Calculated properties

When InMe3 adsorbed on fluorinated rutile GeO2(110), with 5.6 terminal F and 5.6 bridging F per nm² (coverage 0.93 per nm², intact) is calculated with r2SCAN+rVV10 (remark: partly dissociated, with a bond stretched by over 18%; the gap nearly closes, so it's sensitive to the cell and method; at best metastable, as a reacted form is lower in r2SCAN+rVV10), the shortest In(adsorbate)-F(surface) bond length is 2.26 Å, the largest Δr(In–C) upon adsorption is 0.559 Å and the largest Δr(C–H) upon adsorption is -0.011 Å.